{"formula": "ZrMo2S8", "sg": "C2/m", "xc": "r2SCAN+D3(BJ)", "electronic density of states near the Fermi level (within about 0.4 eV) [states/eV per atom]": 0.170}
{"formula": "hexagonal IrGe", "sg": "P63/mmc", "xc": "PET-OMAD-S (machine-learned potential)", "remark": "without LO-TO splitting", "maximum zone-center phonon frequency (no LO-TO splitting) [cm^-1]": 227}
{"formula": "MgSc2SiSe6", "sg": "R-3", "xc": "r²SCAN", "density [g/cm^3]": 4.488, "average nearest-neighbor distance ⟨dNN⟩ [Å]": 2.557, "a [Å]": 6.671, "unit-cell parameter c [Å]": 17.75, "average of the 6 shortest interatomic distances from the Sc site [Å]": 2.710}
{"formula": "orthorhombic AlB4Sb3P2", "sg": "Fmm2", "xc": "r2SCAN+rVV10", "electronic density of states near the Fermi level (within about 0.2 eV) [states/eV per atom]": 0.269}